DFT-PBEsol predicts that the strontium aluminum gallium arsenide Sr3AlGaAs4 in Cm (remark: doubtful: the cell and its end members may not have kept one structure) has an enthalpy of mixing ΔH_mix from the C2/m end members Sr3Ga2As4 and Sr3Al2As4 of 1.523 meV per atom.